DFT results

compound & symmetry & method & volume [Å³/atom] \\
\hline
RbSrCaCl$_5$ & Fmmm & r²SCAN+rVV10 & 26.7 \\
Se$_2$Br$_2$·H$_2$O & P$\bar{1}$ & r²SCAN+D4 & 21.5 \\